First-principles data

Calculations on Al4TiO8 (C2/m) with r2SCAN meta-GGA yield an electron mass parallel to the b-axis of 0.78 m_e and an electron effective mass me* at 14° from a of 48 m_e.